Calculated properties

crystal  system  method  remark  QCC C_Q for Zn-67 [MHz]
amorphous InGaZnO4 (cooled at 270 K/ps)  Zn atom (bonded to 4 O; 3.80 Å from the defect) at interstitial H (charge +1; as a hydroxyl; nearest metals Ga at 2.4 Å, In at 2.6 Å, In at 2.8 Å, Zn at 2.9 Å and Ga at 3.1 Å)  LAK on r2SCAN geometries  such values missed their lab check; a learned potential made the glass  25.6